Rb2TlPuO6 [I4/mmm, no. 139]
functional: r²SCAN
formation energy per atom: -1.9 eV per atom